Calculated properties

crystal	symmetry	case	method	remark	EA [eV]
ScSb₅Se₆Te₃	Cm, no. 8	two-dimensional structure, number of layers: 2	DFT (LDA)	doubtful	3.9